First-principles data

rhombohedral double perovskite Ba2LaIrO6; DFT-r2SCAN; site moments (Ir) 0.88 μB; site moments (O) 0.11 μB
La2Ni3IrGe4 (space group P-4m2); DFT-r2SCAN; site moments (Ir) 0.15 μB